Calculated properties

Within BEEF-vdW, orthorhombic AgCuAl$_{2}$ [Pmm2] is found to have a D(E) averaged from about 0.2 eV below to about 0.2 eV above E$_{F}$ of 0.212 states/eV per atom and an average band velocity magnitude at E$_{F}$ of 8.294 10⁵ m/s.
Within optB86b-vdW, monoclinic AlBiS$_{2}$ [P2/c] is found to have a D(E) averaged from about 0.2 eV below to about 0.2 eV above E$_{F}$ of 0.116 states/eV per atom.